Cl₄MgRb₂ (I4/mmm, #139) by r2SCAN, of the electrons alone, at long wavelengths → birefringence Δn 0.009, refractive index n 1.585
CaPbTe₂ (P4/mmm, #123) by r2SCAN, of the electrons alone, at long wavelengths → birefringence Δn 0.140, refractive index n 3.666
lead iodide (P2₁/m, #11) by r2SCAN, of the electrons alone → birefringence Δn 0.230, refractive index n 2.496 [experimental value: PbI2 (P-3m1): refractive index 2.7]
K₂S₄Se (C2/m, #12) by r2SCAN, of the electrons alone, at long wavelengths → birefringence Δn 1.018, refractive index n 2.519
gallium(III) sulfide (C2/m, #12) by r2SCAN, of the electrons alone → birefringence Δn 0.067, refractive index n 2.709 [experimental value: Ga2S3 (β, monoclinic, Cc): size of the birefringence 0.0239 (single crystal)]
ZnGeTe5 (I-4) by r2SCAN, of the electrons alone, at long wavelengths → birefringence Δn 0.659, refractive index n 3.820
AgBrOPb (P4/nmm, #129) by r2SCAN, of the electrons alone, at long wavelengths → birefringence Δn 0.007, refractive index n 2.386
C₃In₂N₆ (C2/m, #12) by r2SCAN, of the electrons alone, at long wavelengths → birefringence Δn 0.659, refractive index n 1.956